| compound | space group | system | functional | remark | result |
|---|---|---|---|---|---|
| GaAl4P4As | Cm | - | PBE | doubtful | mean electron effective mass 0.34 m_e |
| beryllium oxide | P4_2/mnm | N replacing O, 12.5% N | PBEsol | - | lattice constant a 4.626 Å; lattice constant c 2.721 Å; mean distance from the doped site to its 4 nearest neighbours 1.699 Å; change in volume per atom 1.642 % |
| NbW2S3Se3 | - | neutral Se vacancy (next to 3 W) in a sheet, 27-atom cell | r²SCAN+SOC | - | density of states within about 0.4 eV of the Fermi level 0.315 states/eV per atom |
| WTiC2(10-10) surface | R-3m | 4.4 Å film | LDA | - | density of states within about 0.2 eV of the Fermi level 0.470 states/eV per atom |
| Hf2GeSiO8 | C2 | Ta replacing Hf (site 2 of 2), 1 in 4 | BLYP | - | calculated widest gap near the Fermi level 3.589 eV; calculated gap between filled and empty levels 0.520 eV |
| V2MnFe(110) surface | P4/mmm | 4.0 Å film | PBEsol | doubtful | surface energy 2.96 J/m2 |
| InGa3Sb4 | P-43m | - | rev-vdW-DF2 | - | volume 31.8 Å³/atom |
| CdZn3O4 | Pm | - | PBEsol | - | lattice constant a 5.354 Å; lattice constant b 3.291 Å; lattice constant c 5.786 Å; density 6.068 g/cm³; mean distance to the nearest neighbour 1.986 Å; mean distance from Cd to its 4 nearest neighbours 2.162 Å |